DFT results

Crystal & Space group & System & Method & Result & measured \\
\hline
cotunnite-type ThS$_{2}$ & - & - & PET-MAD-S 1.6 (machine-learned potential) & ΔE$_{f}$ -2.38 eV atom⁻¹ & formation enthalpy = -626.3 kJ/mol (298 K) \\
Al1 As3 Ga2 & No. 156 & neutral As-on-Al antisite defect, 24-site supercell, all Δμ = 0 relative to the elemental phases & MACE-MPA-0+D3(BJ) (machine-learned potential) & ΔE$_{f}$ 1.87 eV & - \\
zinc-blende SiGe & F-43m & - & LDA & average volume per atom 20.9 Å³ per atom & - \\
Al1 Ga1 Li2 O4 & No. 12 & - & GGA-PBEsol & CBM effective mass 0.47 m_e & - \\